EI fragmentation pathway IrI + e⁻ → Ir⁺ + I + 2e⁻ (gas phase) | PBE0-D3(BJ)//ωB97X-D3(BJ) (remark: not checked against measurements; includes a large, rough spin-orbit shift; a ground state's spin is unsure) | 0 K thermochemical threshold energy: 11.46 eV
gaseous c-C4HF7, name: heptafluorocyclobutane | PBE0-D3(BJ)//ωB97X-D3(BJ) (remark: not checked against measurements) | adiabatic ionisation potential (AIP) for forming the rearranged cation: 10.83 eV | adiabatic electron affinity (anion strongly elongated): 0.39 eV | E(neutral) − E(anion) at the optimised anion geometry (strongly stretched): 3.19 eV
pristine Ru(0001), reaction [C5H6O2]H* + Hf(OtBu)4 → [C5H6O2]Hf(OtBu)3* + tBuOH (Hf(OtBu)4 = tetrakis(tert-butoxo)hafnium) at a full inhibitor layer of acetylacetone (enol) (bound by Hacac → C5H7O2* + ½ H2; 2.5 per nm²), less one molecule per cell,, A = 1.57 nm², P = 10 Pa | transition-state theory on optB88-vdW//r2SCAN+rVV10 (remark: not checked against measurements; an unconfirmed saddle; with estimated vibrations) | Arrhenius parameter E$_{a}$ for the rate constant from the adsorbed state at 250 °C: 0.65 eV | log10(k/s⁻¹) from the adsorbed state at 250 °C: 5.5 | base-10 logarithm of the reverse rate coefficient in s⁻¹ at 250 °C: 10.2 | log10 of the reaction probability at 250 °C: -1.7
gaseous GaMe(NHtBu), name: (tert-butylamido)(methyl)gallium | B2GP-PLYP-D3(BJ)//ωB97X-D3(BJ) (remark: not checked against measurements) | first vertical ionization energy: 7.13 eV | adiabatic ionization energy: 5.81 eV | vertical electron affinity (VEA): 0.70 eV | adiabatic electron affinity: 1.17 eV | vertical detachment energy of the anion: 1.52 eV